| compound | case | theory | remark | work function [eV] | change in work function from the unmodified surface [eV] |
|---|---|---|---|---|---|
| initially bare Rh(111), after adsorbing 12.1 S per nm² | 0.75 nm² cell | RPBE//r2SCAN+rVV10 | a rebuilt layer, which a real surface needn't reach; r2SCAN+rVV10 missed its lab check on level shifts; r2SCAN+rVV10's magnetism here may be an artefact | 4.74 | -0.25 |